Calculated properties

At the DD-r2SCAN + one-dimensional multiphonon theory with HSE06 coupling level, potassium at the aluminum position in AlN (aluminum nitride) (spin state with total moment 0 μB for defect charge +2 and 1 μB for defect charge +1) (remark: the spin is unsure; may be a broken-symmetry spin state; such values missed their lab check badly, and real capture can be far faster) shows a hole capture cross-section σp at room temperature via direct multiphonon emission, defect charge q = +1 before capture of 3.5e-18 cm².
According to HSE06 + one-dimensional multiphonon theory, copper at the magnesium position in MgO (magnesium oxide) (spin state with total moment 2 μB for defect charge +1 and 1 μB for defect charge 0) (remark: other routes probably dominate; such values missed their lab check badly, and real capture can be far faster) has a hole capture cross-section σp at room temperature via direct multiphonon emission, defect charge q = 0 before capture of 1.8e-19 cm², a hole capture cross-section σp at 150 K via direct multiphonon emission, defect charge q = 0 before capture of 2.4e-19 cm², a hole capture cross-section σp at 450 K via direct multiphonon emission, defect charge q = 0 before capture of 1.4e-19 cm², a direct multiphonon rate coefficient for hole capture at room temperature into the defect with initial charge q = 0 of 1.4e-12 cm³/s and an apparent activation energy Eσ for hole capture at charge 0, from the cross-section near 300 K of -0.01 eV.
At the r2SCAN + one-dimensional multiphonon theory with HSE06 coupling level, Al on Zn's site next to interstitial O in InGaZnO4 (P2/m) (with its cations ordered, net spin 1 μB at charge 0 and 0 μB at charge -1) (remark: one charge is never the lowest (negative U); from an extrapolated curve; other routes probably dominate; such values missed their lab check badly, and real capture can be far faster) shows a hole capture cross-section σp at room temperature via direct multiphonon emission, defect charge q = -1 before capture of 5e-15 cm².
At the r2SCAN + one-dimensional multiphonon theory with HSE06 coupling level, the complex formed by the oxygen vacancy and a hydrogen interstitial in ordered Hf0.5Zr0.5O2 (Pc) (on the O sublattice with 2 Hf and 1 Zr neighbours, average bond length 2.11 Å, total magnetization 0 μB for q = +3 and 1 μB for q = +2) (remark: one charge is never the lowest (negative U); the pair isn't bound at some charges; from an extrapolated curve; near or past the s-wave limit, so it only shows fast capture; such values missed their lab check badly, and real capture can be far faster) shows a direct NMP electron capture cross section, 300 K, charge state +3 of 8.6e-14 cm².
According to HSE06 + one-dimensional multiphonon theory, the selenium vacancy in 2H-WSe2 (P6_3/mmc) (spin state with total moment 0 μB for defect charge 0 and 1 μB for defect charge -1) (remark: from an extrapolated curve; such values missed their lab check badly, and real capture can be far faster) has a direct NMP electron capture cross section, 300 K, charge state 0 of 4.9e-16 cm², a direct NMP electron capture cross section, 150 K, charge state 0 of 1.3e-16 cm², a direct NMP electron capture cross section, 450 K, charge state 0 of 7.8e-16 cm², a nonradiative electron capture coefficient at room temperature, direct multiphonon emission, for a center initially in charge state 0 of 8.7e-09 cm³/s and an Eσ for electron capture near 300 K, initial charge state q = 0 of 0.04 eV.
According to HSE06 + one-dimensional multiphonon theory, Au on Zr's site in monoclinic ZrO2 (P21/c) (net spin 1 μB at charge -2 and 0 μB at charge -3, in a metastable form at charge -2) (remark: it has rearranged away from the named sites; one vibration describes it poorly; the host also self-traps holes; other routes probably dominate; depends on where the coupling is taken; such values missed their lab check badly, and real capture can be far faster) has a hole capture cross-section σp at room temperature via direct multiphonon emission, defect charge q = -3 before capture of 1.2e-17 cm², a hole capture cross-section σp at 150 K via direct multiphonon emission, defect charge q = -3 before capture of 8.7e-18 cm², a hole capture cross-section σp at 450 K via direct multiphonon emission, defect charge q = -3 before capture of 3e-17 cm², a direct multiphonon rate coefficient for hole capture at room temperature into the defect with initial charge q = -3 of 7.6e-11 cm³/s and an apparent activation energy Eσ for hole capture at charge -3, from the cross-section near 300 K of 0.04 eV.
According to r2SCAN + one-dimensional multiphonon theory with HSE06 coupling, the complex formed by aluminum at the silicon position and carbon at the silicon position in β-Si3N4 (spin state with total moment 2 μB for defect charge +1 and 1 μB for defect charge 0) (remark: the same atoms are lower as another defect; one charge would lose its carrier to a band; from an extrapolated curve; such values missed their lab check badly, and real capture can be far faster) has a hole capture cross-section σp at room temperature via direct multiphonon emission, defect charge q = 0 before capture of 7.2e-22 cm².
According to r2SCAN + one-dimensional multiphonon theory with HSE06 coupling, the complex formed by aluminum at the hafnium position and aluminum at the hafnium position in monoclinic HfO2 (P2_1/c) (M_tot = 1 μ_B at q = -1, M_tot = 0 μ_B at q = -2, metastable state at q = -1) (remark: one charge is never the lowest (negative U); the host also self-traps holes; from an extrapolated curve; other routes probably dominate; such values missed their lab check badly, and real capture can be far faster) has a hole capture cross-section σp at room temperature via direct multiphonon emission, defect charge q = -2 before capture of 2.7e-16 cm².
According to DD-r2SCAN + one-dimensional multiphonon theory with HSE06 coupling, the complex formed by iron at the gallium position and the gallium vacancy in GaN (gallium nitride) (M_tot = 6 μ_B at q = -2, M_tot = 5 μ_B at q = -3, metastable state at q = -3) (remark: the spin is unsure; such values missed their lab check badly, and real capture can be far faster) has a direct NMP electron capture cross section, 300 K, charge state -2 of 1e-20 cm².
At the HSE06 + one-dimensional multiphonon theory level, the complex formed by phosphorus at the silicon position and the germanium vacancy in zinc-blende Si0.5Ge0.5 (chemically ordered alloy, total spin moment of 0 μ_B in the -1 charge state and 1 μ_B in the -2 charge state) (remark: the same atoms are lower as another defect; such values missed their lab check badly, and real capture can be far faster) shows a direct NMP electron capture cross section, 300 K, charge state -1 of 7.3e-17 cm², a direct NMP electron capture cross section, 150 K, charge state -1 of 3.1e-17 cm², a direct NMP electron capture cross section, 450 K, charge state -1 of 9.5e-17 cm², a nonradiative electron capture coefficient at room temperature, direct multiphonon emission, for a center initially in charge state -1 of 1.5e-09 cm³/s and an Eσ for electron capture near 300 K, initial charge state q = -1 of 0.02 eV.
At the HSE06 + one-dimensional multiphonon theory level, Au on Ge's site in rutile GeO2 (P42/mnm) (net spin 1 μB at charge 0 and 2 μB at charge -1) (remark: other routes probably dominate; such values missed their lab check badly, and real capture can be far faster) shows a direct NMP electron capture cross section, 300 K, charge state 0 of 9.9e-20 cm², a direct NMP electron capture cross section, 150 K, charge state 0 of 1.5e-19 cm², a direct NMP electron capture cross section, 450 K, charge state 0 of 7.4e-20 cm², a nonradiative electron capture coefficient at room temperature, direct multiphonon emission, for a center initially in charge state 0 of 2.2e-12 cm³/s and an Eσ for electron capture near 300 K, initial charge state q = 0 of -0.02 eV.
According to r2SCAN + one-dimensional multiphonon theory with HSE06 coupling, substitutional lithium in cubic diamond (C) (spin state with total moment 2 μB for defect charge +1 and 3 μB for defect charge 0) (remark: the spin is unsure; other routes probably dominate; depends on where the coupling is taken; such values missed their lab check badly, and real capture can be far faster) has a hole capture cross-section σp at room temperature via direct multiphonon emission, defect charge q = 0 before capture of 1e-16 cm².
At the r2SCAN + one-dimensional multiphonon theory with HSE06 coupling level, F on O's site next to a vacancy of O in α-quartz SiO2 (P3221) (net spin 0 μB at charge +1 and 1 μB at charge 0) (remark: one vibration describes it poorly; the carrier changes its orbital on the way; from an extrapolated curve; near or past the s-wave limit, so it only shows fast capture; depends on where the coupling is taken; such values missed their lab check badly, and real capture can be far faster) shows a direct NMP electron capture cross section, 300 K, charge state +1 of 1.2e-12 cm².
At the HSE06 + one-dimensional multiphonon theory level, the complex formed by substitutional carbon and substitutional carbon in Si (spin state with total moment 1 μB for defect charge -1 and 0 μB for defect charge -2) (remark: the pair isn't bound at some charges; such values missed their lab check badly, and real capture can be far faster) shows a direct NMP electron capture cross section, 300 K, charge state -1 of 1.3e-16 cm², a direct NMP electron capture cross section, 150 K, charge state -1 of 5.4e-17 cm², a direct NMP electron capture cross section, 450 K, charge state -1 of 1.8e-16 cm², a nonradiative electron capture coefficient at room temperature, direct multiphonon emission, for a center initially in charge state -1 of 2.8e-09 cm³/s and an Eσ for electron capture near 300 K, initial charge state q = -1 of 0.02 eV.
According to DD-r2SCAN + one-dimensional multiphonon theory with HSE06 coupling, the sulfur vacancy in cubic ZnS (spin state with total moment 0 μB for defect charge 0 and 1 μB for defect charge -1) (remark: from an extrapolated curve; other routes probably dominate; such values missed their lab check badly, and real capture can be far faster) has a direct NMP electron capture cross section, 300 K, charge state 0 of 1.3e-17 cm².
According to HISS + one-dimensional multiphonon theory with HSE06 coupling, the complex formed by yttrium at the aluminum position and the oxygen vacancy in alpha-Al2O3 (spin state with total moment 1 μB for defect charge +1 and 0 μB for defect charge 0) (remark: other routes probably dominate; such values missed their lab check badly, and real capture can be far faster) has a direct NMP electron capture cross section, 300 K, charge state +1 of 2.7e-23 cm².